bare (110)-oriented molybdenum surface, surface Mo atom (bonded to H and 10 Mo, and to Si of the adsorbate; level with the adsorbate-free surface's top heavy atom; one of 2 alike) beside intact adsorbed SiH2(NEt2)2, coverage = 0.65/nm2 by r2SCAN+rVV10 (remark: at best metastable, as a reacted form is lower) → r(Mo-H) 1.83 angstrom, lower end of the Mo–Mo bond-length range 2.66 angstrom, max. Mo-Mo bond distance 3.21 angstrom, length of the Mo-Si bond to the adsorbed species 2.49 angstrom